Compound & Symmetry & System & Method & Remark & Isotropic ²⁹Si hyperfine coupling a [MHz] & Axial ²⁹Si hyperfine coupling b (A∥ = a + 2b) [MHz] \\
\hline
diamond cubic Si & - & H interstitial, charge 0, spin 1/2, about D3d symmetry, nucleus: Si with 1 H at 1.62 Å and 3 Si at 2.32 Å, with the most spin, mean of 2 alike & r2SCAN on HSE06 geometries & this charge is never the stable one; probably depends on the cell's size; the isotropic part lacks core polarization & -103 & -22.6 \\
4H-SiC & P63mc & vacancy–H defect pair (V_{C}–H_{i}), 4H polytype, charge 0, spin 1/2, on the quasi-cubic site of C, about Cs symmetry, nucleus: Si with 4 C at 1.87 to 1.90 Å, 3.02 Å from the atom with the most spin, mean of 2 alike & HSE & the isotropic part lacks core polarization & -15.7 & -1.61 \\
beta-Si3N4 & P63/m & interstitial Ti, charge +1, spin 3/2, about S6 symmetry, nucleus: Si with 4 N at 1.72 to 1.76 Å, 3.47 Å from the atom with the most spin, mean of 6 alike & HSE & the isotropic part lacks core polarization & -6.43 & -0.35 \\
alpha-quartz SiO2 & P3221 & B interstitial, charge +2, spin 1/2, about C1 symmetry, nucleus: Si with 4 O at 1.58 to 1.77 Å, 2.86 Å from the atom with the most spin & PBEsol on HSE06 geometries & this charge is never the stable one; the isotropic part lacks core polarization & -56.6 & -2.79 \\